PET-MAD-S 1.6 (machine-learned potential) gives Ca2MgPdZn (space group Imm2) a mean atomic volume of 24 A^3/atom.